Simulation summary

At the DFT-LDA level, orthorhombic Se (No. 55) (remark: doubtful: it includes the strain energy of another functional's geometry) shows a structural energy difference relative to the C2/m form of 40.75 meV per atom.
At the DFT (PBE) level, cubic FeKF3 (No. 221) (remark: not the ground state) shows a maximum site-projected spin moment of 3.562 μB. Experimentally, it has an ordered moment of 4.4 μB (perovskite, for Fe, neutron diffraction).
According to MACE-MPA-0 (machine-learned potential), MnCoNi6 (P4/mmm) (+1% uniaxial strain along [001]) has an atomic volume of 11 A^3/atom.
At the DFT (PBEsol) level, cubic In3BP4 (No. 215) (pressurized to 1.5 GPa) shows an electron effective mass of 0.28 m0.
At the PBE+D3(BJ) level, GaBNAs (P-6m2) shows an orientationally averaged effective hole mass (harmonic average) of 0.174 m0.
According to r²SCAN0, KCuO2 (Cmcm) has a theoretical min. direct gap of 4.336 eV.
At the SevenNet-0 (machine-learned potential) level, monoclinic Ga3InO6 (No. 8) ((001) in-plane biaxial strain of +3%) shows an atomic volume of 12 A^3/atom.
At the DFT (PBEsol) level, tetragonal V2S5 (No. 139) shows a ρ_calc of 2.200 g/cm3, a nearest-neighbor distance averaged over all atoms of 2.178 Å, an a-axis length of 6.051 Å, a lattice parameter c of 10.81 Å and an average distance from the S site to its 2 nearest neighbors of 2.198 Å. Experimentally, V2S5 (phase not stated) has a density of 3 g/cm³ (specific gravity).
At the DFT (PBEsol) level, alpha-quartz SiO2 (P3221) (-2.4% biaxial strain in the (0001) plane) shows an out-of-plane strain normal to (0001) of 0.470 %.
According to LDA (VWN), Al2NP (R-3m) (+1.5% uniaxial strain along [1-100]) has a theoretical band gap of 0.0 eV.
At the HSE06@PBE level, tetragonal La2MgO4 (No. 139) shows a theoretical min. direct gap of 4.375 eV.
At the DFT (PBE) level, HfTiS4 (Cmmm) (+3% biaxial strain in the (001) plane) shows a largest Ti–ligand distance in the first coordination shell of 2.607 Å and an out-of-plane strain normal to (001) of -2.015 %.
According to r2SCAN meta-GGA, monoclinic Pd2Pt2GeSi3 (No. 6) (-2.4% uniaxial strain parallel to [100]) has an atomic volume of 15 A^3/atom.
According to revPBE+D3(BJ), Cu2O (Pn-3m) has a lowest optical phonon frequency at Γ (imaginary shown as negative) of 63.24 cm-1.
At the r2SCAN meta-GGA level, hexagonal SnIn2CuO6 (No. 187) shows a DOS near EF (about ±0.2 eV) of 0.113 states/eV per atom and a maximum site-projected spin moment of 0.752 μB.
At the rSCAN level, tetragonal ZrSc2BaO6 (No. 123) shows an atomic volume of 13 A^3/atom.
At the DFT-LDA level, purple plague (Al2Au) shows a DOS near EF (about ±0.2 eV) of 0.303 states/eV per atom and a mean Fermi speed of 10.93 10⁵ m/s.
According to LDA (VWN), monoclinic AlNi (No. 12) ((010) in-plane biaxial strain of -1%) has a DOS near EF (about ±0.2 eV) of 0.506 states/eV per atom.
At the DFT (PBE) level, trigonal PbCdS2 (No. 156) shows an atomic volume of 31 A^3/atom.
According to r²SCAN+rVV10, tetragonal RhSr2O4 (No. 139) has a theoretical band gap of 0.0 eV.
At the SCC-DFTB (tight binding) level, lonsdaleite Si ((0001) in-plane biaxial strain of +4.5%) shows a lowest optical phonon frequency at Γ (imaginary shown as negative) of 127.3 cm-1.
At the PET-OMAD-S (machine-learned potential) level, tetragonal TiZrPb2O6 (No. 107) ((100) in-plane biaxial strain of -1%) shows a strain energy per atom of 1.676 meV per atom and a mean biaxial stress (tension positive) of -2.080 GPa.
According to PBE+U, triclinic Ni7Sr2F18 (No. 2) has a net magnetic moment μ of 0.1 μB/atom.
According to DFT (PBE), orthorhombic Nb2AsP (No. 44) ((001) in-plane biaxial strain of +0.5%) (remark: doubtful) has a DOS near EF (about ±0.2 eV) of 0.182 states/eV per atom.